First-principles data

ZrIBr2 (space group Amm2), neutral Br vacancy (site 3 of 3), 32-atom cell by r2SCAN+rVV10 → calculated energy gap between occupied and unoccupied states 0.000 eV
Hg₃SeTe₂ (space group #44), P_Te, 1/10 substitution by DFT (PBEsol) → calculated energy gap between occupied and unoccupied states 0.000 eV
ordered GeSb₂S₁.₅Te₂.₅ (space group #8), S_Sb× (next to 3 S and 3 Te), simulation box of 42 atoms by r2SCAN+rVV10 → calculated energy gap between occupied and unoccupied states 0.000 eV
K₂CdSn intermetallic (space group #63), Sb_Cd, 1/8 substitution by SCAN+rVV10 → calculated energy gap between occupied and unoccupied states 0.000 eV
BaAlSiF (space group #129) by DFT (PBEsol) → calculated energy gap between occupied and unoccupied states 0.000 eV
InGa3As2Sb2 (space group C2), neutral In-on-As antisite, 32-atom cell by DFT (PBEsol) → calculated energy gap between occupied and unoccupied states 0.000 eV
ordered Ta₀.₅Nb₀.₅O₂ (space group #80), v_O× (site 4 of 4), simulation box of 24 atoms by r2SCAN meta-GGA → calculated energy gap between occupied and unoccupied states 0.176 eV
ordered In₀.₈₇₅Ga₀.₁₂₅As₀.₇₅Sb₀.₂₅ (space group #6), Pb_In (site 6 of 7), 1/14 substitution by HSE06 hybrid DFT → calculated energy gap between occupied and unoccupied states 0.000 eV